## the gas-phase ion-pair formation e⁻ + AsOBr2 → AsBr2⁺ + O⁻ + e⁻
B2GP-PLYP-D3(BJ)//ωB97X-D3(BJ) results
remark: not checked against measurements
thermochemical onset at 0 K: 10.19 eV

## appearance of F⁺ from gaseous MnOF under electron impact (co-products: MnO + 2 e⁻)
ωB97M-V//ωB97X-D3(BJ) results
remark: not checked against measurements; spin-contaminated
thermochemical onset at 0 K: 22.36 eV

## gas-phase dissociative ionization e⁻ + BH2(SMe) → BH2⁺ + SMe + 2 e⁻
B2GP-PLYP-D3(BJ)//ωB97X-D3(BJ) results
remark: not checked against measurements
thermochemical onset at 0 K: 12.88 eV

## electron-impact ion-pair formation from gas-phase CH2(SiCl3)2 giving rearranged SiCl3CH2SiCl2⁺ and Cl⁻, parent molecule: bis(trichlorosilyl)methane
PBE0-D3(BJ)//ωB97X-D3(BJ) results
remark: not checked against measurements
thermochemical onset at 0 K: 7.84 eV

## the gas-phase dissociative electron attachment e⁻ + tBuCOOH → (CH3)3CCO2⁻ + H, parent molecule: pivalic acid
CCSD(T)//ωB97X-D3(BJ) results
remark: not checked against measurements
thermochemical onset at 0 K: 1.28 eV

## reaction ZnF2(g) + e⁻ → ZnF⁻(g) + F(g)
CCSD(T)//ωB97X-D3(BJ) results
remark: not checked against measurements
thermochemical onset at 0 K: 3.30 eV

## gas-phase ion-pair formation e⁻ + SnMe2Br2 → SnMeBr2⁻ + CH3⁺ + e⁻
PBE0-D3(BJ)//ωB97X-D3(BJ) results
remark: not checked against measurements
thermochemical onset at 0 K: 9.67 eV

## gas-phase ion-pair dissociation e⁻ + WSF4 → WF4⁺ + S⁻ + e⁻
ωB97M-V//ωB97X-D3(BJ) results
remark: not checked against measurements; unsure, as CCSD(T) disagrees
thermochemical onset at 0 K: 11.56 eV

## gas-phase DEA pathway of AlH(NH2) with AlH⁻ as the ionic fragment and NH2 as the neutral fragment
CCSD(T)//ωB97X-D3(BJ) results
remark: not checked against measurements
thermochemical onset at 0 K: 2.84 eV

## gas-phase ion-pair formation e⁻ + SnMe3(vinyl) → SnMe2(vinyl)⁺ + CH3⁻ + e⁻
CCSD(T)//ωB97X-D3(BJ) results
remark: not checked against measurements
thermochemical onset at 0 K: 9.25 eV

## gas-phase ion-pair formation e⁻ + Si(iPr)F3 → Si(iPr)F2⁺ + F⁻ + e⁻
PBE0-D3(BJ)//ωB97X-D3(BJ) results
remark: not checked against measurements
thermochemical onset at 0 K: 10.98 eV

## the gas-phase dissociative ionization e⁻ + Co(CO)(NO)(CNMe) → Co(CO)(NO)⁺ + CNMe + 2 e⁻, CNMe: methyl isocyanide
ωB97M-V//ωB97X-D3(BJ) results
remark: not checked against measurements; spin-contaminated
thermochemical onset at 0 K: 8.66 eV

## dissociative electron capture by Rh(SiH3)(CO)4 in the gas phase giving Rh(CO)4 + SiH3⁻
ωB97M-V//ωB97X-D3(BJ) results
remark: not checked against measurements
thermochemical onset at 0 K: 1.30 eV

## gas-phase dissociative electron attachment e⁻ + BMeCl → BCl + CH3⁻
r²SCAN-D4//ωB97X-D3(BJ) results
remark: not checked against measurements
thermochemical onset at 0 K: 3.12 eV

## gas-phase dissociative electron attachment e⁻ + InMe(dmp) → InMe + dmp⁻, dmp: 3-dimethylaminopropyl
PBE0-D3(BJ)//ωB97X-D3(BJ) results
remark: not checked against measurements
thermochemical onset at 0 K: 1.61 eV

## CFBrI⁺ formation from gas-phase CFClBrI (e⁻ + CFClBrI → CFBrI⁺ + Cl + 2e⁻)
r²SCAN-D4//ωB97X-D3(BJ) results
thermochemical onset at 0 K: 10.82 eV

## gas-phase ion-pair formation e⁻ + BMe2F → BMe2⁺ + F⁻ + e⁻
CCSD(T)//ωB97X-D3(BJ) results
remark: not checked against measurements
thermochemical onset at 0 K: 10.03 eV

## appearance of Br⁺ from gaseous SiF2Br2 under electron impact (co-products: SiF2Br + 2 e⁻)
B2GP-PLYP-D3(BJ)//ωB97X-D3(BJ) results
remark: not checked against measurements
thermochemical onset at 0 K: 15.70 eV

## reaction BFCl2(g) + e⁻ → BCl2⁻(g) + F(g)
CCSD(T)//ωB97X-D3(BJ) results
remark: not checked against measurements
thermochemical onset at 0 K: 5.66 eV

## appearance of F⁺ from gaseous ZrHF under electron impact (co-products: ZrH + 2 e⁻)
B2GP-PLYP-D3(BJ)//ωB97X-D3(BJ) results
remark: not checked against measurements; a ground state's spin is unsure
thermochemical onset at 0 K: 24.19 eV

## the gas-phase dissociative electron attachment e⁻ + ZnMe(StBu) → Zn(StBu)⁻ + CH3
PBE0-D3(BJ)//ωB97X-D3(BJ) results
remark: not checked against measurements
thermochemical onset at 0 K: 1.42 eV

## gas-phase ion-pair dissociation e⁻ + CF3CN → CF3C⁻ + N⁺ + e⁻, parent molecule: trifluoroacetonitrile
PBE0-D3(BJ)//ωB97X-D3(BJ) results
remark: not checked against measurements
thermochemical onset at 0 K: 21.26 eV

## gas-phase dissociative ionization e⁻ + Ta(NtBu)(NH2) → Ta(NtBu)⁺ + NH2 + 2 e⁻
ωB97M-V//ωB97X-D3(BJ) results
remark: not checked against measurements; a ground state's spin is unsure; spin-contaminated
thermochemical onset at 0 K: 10.96 eV

## the gas-phase dissociative ionization e⁻ + Si(nPr)Cl2 → SiCl2 + nPr⁺ (rearranged) + 2 e⁻
r²SCAN-D4//ωB97X-D3(BJ) results
remark: not checked against measurements
thermochemical onset at 0 K: 9.24 eV